formula, symmetry, functional, remark, result
tetragonal RhFeTi4, P4/mmm, DFT-r2SCAN, "metallic, and in good metals electrons carry most of the heat", Pugh's ratio B/G 1.70; v_l 5.92 km/s; transverse wave speed c_T 3.40 km/s; Debye velocity 3.78 km/s; characteristic Debye temperature Θ 459 K; minimum lattice contribution to the thermal conductivity 1.2 W m-1 K-1
orthorhombic Hf2CaF11, Ibam, DFT-r2SCAN, -, "normalized volume derivative of the magnetic moment, (V/M)(dM/dV) 0.04; bulk modulus 59.3 GPa"